o-Hf0.5Zr0.5O2(100)/a-SiO2 heterostructure, O atom (bonded to 1 Si at 1.61 Å, 1 Hf at 2.17 Å and 1 Zr at 2.35 Å; 4.1 Å from the defect's centre; 0.1 Å into the amorphous SiO2 from the interface) at an O vacancy (charge +2; 3.0 Å into the orthorhombic Hf0.5Zr0.5O2 from the interface) in a stack by PBEsol ΔSCF on HSE06 geometries (remark: atoms' shifts narrowly missed their lab check; one small model of the interface; the alloy is an ordered stand-in; includes this model's interface dipole) => chemical shift of the O 1s line relative to its mean in defect-free orthorhombic Hf0.5Zr0.5O2 1.07 eV, initial-state ΔEB of O 1s relative to the mean line in orthorhombic Hf0.5Zr0.5O2 without the defect 0.42 eV, core-hole screening contribution to the O 1s BE shift, referenced to the average over interior sites of defect-free o-Hf0.5Zr0.5O2 0.65 eV
clean Cu(100), O atom (bonded to 4 Cu of the surface) of adsorbed atomic O, surface coverage 0.99 nm⁻² by r2SCAN+rVV10 => shortest O–Cu bond length to the surface 1.96 Å, maximum O–Cu bond distance to the substrate 1.97 Å, height relative to the topmost heavy atom of the surface before adsorption 0.8 Å
argutite (GeO2), osmium incorporated on the germanium sublattice, q = 0, S = 1, near-D2h (mmm) point group by PBEsol on HSE06 geometries => combined contribution of all germanium atoms to the net spin magnetisation 0.02 electrons, combined contribution of all oxygen atoms to the net spin magnetisation 0.68 electrons, combined contribution of all osmium atoms to the net spin magnetisation 1.30 electrons
Si, tellurium–selenium complex (Te(Si)–Se(Si)), charge +1, spin 1/2, about C3v symmetry, nucleus: Si with 3 Si at 2.33 to 2.35 Å and 1 Te at 2.57 Å, 4.83 Å from the atom with the most spin, mean of 3 alike by r2SCAN on HSE06 geometries (remark: probably depends on the cell's size; sensitive to the k-mesh; the isotropic part lacks core polarization) => isotropic ²⁹Si hyperfine parameter A_iso -3.13 MHz, anisotropic ²⁹Si hyperfine constant b (A∥ = a + 2b) -1.46 MHz
gas-phase protolysis Pt(CH3)3Cp + HCl → Pt(CH3)3Cl + CpH by ωB97X-D3(BJ) => distance between the Pt and C atoms of the reacting bond in the first reactant 2.32 Å, Mayer bond order of the reacting Pt-C bond in the first reactant 1.37, Hirshfeld atomic charge on platinum in reactant 1 0.49 e, bond distance d(H–Cl) (reactant 2, reacting bond) 1.28 Å, Mayer bond order in reactant 2 of the H–Cl bond involved in the reaction 0.99
hydroxyl-terminated bixbyite Y2O3(111) with 3.1 bridging OH groups per square nanometer, loss peak (mostly the O-H stretch of OH bonded to three Y) in the infrared difference spectrum (after less before, reacting groups only, field normal to the surface, 20 cm-1 line width) of the step O-H* + SiMe3(NMe2) → O-SiMe3* + HNMe2, cell area 1.9 nm² by r2SCAN+rVV10 (remark: such values missed their lab check in r2SCAN+rVV10; the product may have lower forms) => harmonic frequency 3807 1/cm
OH⁻-induced splitting of Si(OH)F2-OSiH3 (SiO2 model cluster) at its Si–O bond under aqueous conditions, associative pathway, 4 additional explicit waters, etchant concentration 1 mol/L by DLPNO-CCSD(T)/CBS//B3LYP-D4 plus ωB97M-V/SMD solvation (remark: this method missed its lab check; the change with temperature is unreliable) => log10 of the pseudo-first-order Eyring rate constant per bond in s⁻¹ at 80 °C and 1 mol/L etchant 2.9
A-type La2O3, scandium incorporated on the lanthanum sublattice, charge +1, spin 1/2, about Cs symmetry, nucleus: O with 5 La at 2.74 to 2.80 Å and 6 O at 3.00 to 3.13 Å, with the most spin by PBEsol on HSE06 geometries => ¹⁷O hyperfine coupling (Axx + Ayy + Azz)/3 -19.5 MHz, ¹⁷O dipolar hyperfine coupling T (A∥ = a_iso + 2T) -75.2 MHz, ¹⁷O quadrupole coupling constant -9.19 MHz, local spin population from Voronoi analysis 0.538 electrons
solid Mg(C8H20N2)(hfac)2 (C8H20N2 has SMILES CCN(CC)CCN(C)C), molecular crystal, SG P21/c, 4 f.u./primitive cell, disordered structure treated as ordered by PBE0-D4//rev-vdW-DF2 (remark: the same calculation in rev-vdW-DF2 missed its lab check on differences between like compounds; melting and decomposition are ignored; this method overstates metal-organics' vapor pressures, on average over tenfold) => common logarithm of the equilibrium vapor pressure in Pa at 25 °C 2.0, common logarithm of the equilibrium vapor pressure in Pa at 50 °C 3.3, common logarithm of the equilibrium vapor pressure in Pa at 100 °C 5.3, common logarithm of the equilibrium vapor pressure in Pa at 150 °C 6.8, sublimation temperature at 1 Torr vapor pressure 300 K
reaction Ti(CH3)(Cp)* → Ti(CH3)* + (Cp)* on Si/Ti-terminated Ti5Si3(0001) by harmonic transition-state theory on rev-vdW-DF2 (remark: this method missed its lab check on barriers; the program warned about an electronic state; the saddle has no imaginary mode on a rigid slab) => 200 °C forward rate constant, log10(k/s⁻¹) 5.8, 300 °C forward rate constant, log10(k/s⁻¹) 7.1, 400 °C forward rate constant, log10(k/s⁻¹) 8.0, lg(k_rev/s⁻¹) at 300 °C, site-normalised, unit coverages 8.9
amorphous GaZnO_x (Ga/Zn = 5/1), Ga atom (bonded to 5 O; 3.07 Å from the defect) at interstitial H (charge +1; as a hydroxyl; nearest metals Ga at 2.4 Å, Ga at 2.4 Å, Ga at 2.8 Å, Ga at 3.0 Å and Ga at 3.1 Å) by DFT-r2SCAN (remark: such values missed their lab check; a learned potential made the glass) => ⁷¹Ga quadrupole coupling C_Q (eQV_zz/h) 8.9 MHz, η (EFG) 0.70
In2O3 with an amorphous structure, O atom (bonded to 4 In; 3.76 Å from the defect) at interstitial H (charge -1; as a hydroxyl; nearest metals In at 2.6 Å, In at 2.7 Å, In at 2.7 Å, In at 2.8 Å and In at 2.9 Å) by HSE06 on r2SCAN geometries (remark: such values missed their lab check; a learned potential made the glass; it may ionize in a larger cell; metals trap two of the electrons, and in HSE06 such forms are almost never as stable as charge +1; includes a lasting rearrangement of the glass) => ¹⁷O quadrupole coupling constant (C_Q) 2.92 MHz